First-principles data

## C$_2$SeSnV$_4$ (space group #187)
r2SCAN-L results
electronic density of states near the Fermi level (within about 0.4 eV): 0.764 states/eV per atom

## La3GeS2 (space group P-3m1), Sb substituting for Ge, 1 in 4
r2SCAN results
electronic density of states near the Fermi level (within about 0.4 eV): 0.416 states/eV per atom

## Ta$_5$W$_3$ (space group #123), W$_{Ta}^{0}$ defect (site 1 of 3), 32-atom supercell
HSE06 results
electronic density of states near the Fermi level (within about 0.4 eV): 0.729 states/eV per atom

## OZr$_3$ (space group #167), Nb$_{Zr}$ defect, 1/24 substitution
r2SCAN results
electronic density of states near the Fermi level (within about 0.4 eV): 0.555 states/eV per atom